Compound & Symmetry & Case & Method & Remark & Result \\
\hline
RbScFeN2 & P-4m2 & - & MACE-MPA-0 (machine-learned potential) & not the ground state; without LO-TO splitting & ω_max(Γ) 622 1/cm \\
Ag2Bi & R-3m & - & r2SCAN meta-GGA & - & mean density of states in a window of roughly ±0.2 eV centred on EF 0.278 states/eV per atom; average electron speed at the Fermi level 11.59 10⁵ m/s \\
Ru4IrCu3Al6 & Amm2 & - & r2SCAN meta-GGA & - & longest Al–neighbour distance in the first coordination sphere 3.214 Å \\
ReO3-type tungsten trioxide & - & biaxial ε∥ = -1%, (001) plane & rSCAN & - & strain energy 6.839 meV atom⁻¹; average in-plane stress (tensile positive) -7.522 GPa \\